DFT results

cubic YMg(110) on cubic LaPt$_{2}$(110) | r²SCAN+rVV10 | work of separation: 2.94 J/m² | shortest distance across: 2.60 Å | contact potential: 0.219 eV
413 MAX phase AlTi$_{4}$N$_{3}$(0001) on rhombohedral CaSnF$_{6}$(01$\bar{1}$2) | r²SCAN+rVV10 (remark: this method failed a lab check: work of separation) | work of separation: 3.43 J/m²